Computed values

compound  space group  case  experiment  functional  remark  surface energy σ [J/m²]
ordered In₀.₅Sc₀.₅N (010)  Pmc2₁  t_film = 12.2 Å  -  PBEsol  -  1.37
C₅Ta₃TiV (110)  I4mm  t_film = 6.6 Å  -  PBEsol  -  1.71
As₂NiY₂ (11-20)  P6₃/mmc  t_film = 4.0 Å  -  HSE06  doubtful: it includes the strain energy of another functional's geometry  1.23
CuMgP (110)  F-43m  t_film = 8.2 Å  -  PET-OMat-S (machine-learned potential)  -  0.69
B1 neptunium monoselenide (110)  -  t_film = 12.1 Å  -  LDA  doubtful: it includes the strain energy of another functional's geometry  1.46
ordered MgS₀.₅Te₀.₅ (110)  I-42d  t_film = 8.6 Å  -  TPSS  doubtful: it includes the strain energy of another functional's geometry  0.42
InPd₂ (010)  Pnma  t_film = 6.3 Å  -  r2SCAN+SOC  -  1.33
Ni₂Se₃ (10-11)  R-3c  t_film = 10.0 Å  -  r2SCAN+rVV10  -  0.83
N₃Y₄ (100)  I4/mmm  t_film = 7.3 Å  -  r2SCAN  -  1.07
La4Te3S  R-3m  (11-20) surface, 6.5 Å film  -  HSE06  doubtful: it includes the strain energy of another functional's geometry  0.73
Au₂In (100)  Cmc2₁  t_film = 8.8 Å  -  r2SCAN  doubtful: it includes the strain energy of another functional's geometry  0.61
CeIr₂Sn₂ (100)  P4/nmm  t_film = 8.8 Å  -  PET-OMat-S (machine-learned potential)  -  0.70
FeGaMn₂ (110)  Fm-3m  t_film = 6.1 Å  -  LDA  doubtful: it includes the strain energy of another functional's geometry  2.39
CrNi₄ (001)  I4/m  t_film = 6.9 Å  -  MEAM (force field)  -  1.92
TiO₂ (titanium dioxide)  Pnma  (001) slab, t_film = 9.0 Å  TiO2 (rutile, P42/mnm): mean surface energy 2.2 J/m² (calorimetry)  MACE-MPA-0 (machine-learned potential)  doubtful  0.84
O₃VZn (010)  Cmcm  t_film = 10.2 Å  -  PET-OMat-S (machine-learned potential)  -  0.68
Co7Ni2  P-31m  (11-20) surface, 8.5 Å film  -  PET-OMat-S (machine-learned potential)  -  2.48
Ga₂LaPdZn (100)  I-4m2  t_film = 8.7 Å  -  r2SCAN+SOC  doubtful: it includes the strain energy of another functional's geometry  1.19
Cr₂B (dichromium boride)  I4/mcm  (101) slab, t_film = 8.1 Å  -  MACE-MPA-0 (machine-learned potential)  -  3.21
N₅Ti₂V₂Zr (110)  I4/mmm  t_film = 4.2 Å  -  vdW-DF-cx  doubtful: it includes the strain energy of another functional's geometry  1.66
Cd₂HgSe₂Te (010)  Cm  t_film = 4.4 Å  -  PBEsol  -  0.22
CuIr₄RuW₂ (11-20)  P3m1  t_film = 6.8 Å  -  r2SCAN+SOC  doubtful: it includes the strain energy of another functional's geometry  3.15
Mo₃Ta₂Ti (110)  P4/mmm  t_film = 6.7 Å  -  PBEsol  -  2.80
Al₂HfSc₄ (10-11)  R-3m  t_film = 8.2 Å  -  HSE06  doubtful: it includes the strain energy of another functional's geometry  1.53